Within MACE-MPA-0 (machine-learned potential), FeCoNi2B4 (Pmm2, No. 25) (Pmm2-type order, 40% pairs of dissimilar atoms) is found to have a ΔE relative to the Pmm2 ordered structure (60% unlike pairs) of -9.554 meV per atom.